Calculated properties

solid Fe(C8H14NO)2 (C8H14NO has SMILES CC([O-])=CC(C)=NC(C)C), molecular crystal, space group Iba2, 4 formula units per primitive cell by rev-vdW-DF2 -> frequency of the lowest optical mode at the Γ point 32 cm^-1